First-principles data

At the r2SCAN+rVV10 level, the reaction O-GaEt2* + N2O → O-GaEt(OEt)* + N2 (oxidant's insertion; following O-H* + GaEt3 → O-GaEt2* + C2H6; the grafted Ga is bonded to one O and one OH of the surface) on hydroxylated β-Ga2O3 substrate, (010) face, OH site density 5.8 nm^-2 (terminal) and 5.8 nm^-2 (bridging) (1.37 nm² surface cell) shows a Ga-O distance at the transition state (a bond that the reaction forms) of 2.02 Å, a C-O distance at the transition state (a bond that the reaction forms) of 2.34 Å, a Ga-C distance at the transition state (a bond that the reaction breaks) of 2.23 Å, a O-N distance at the transition state (a bond that the reaction breaks) of 1.44 Å and a lower bound on the transition state's imaginary frequency of 716 cm-1.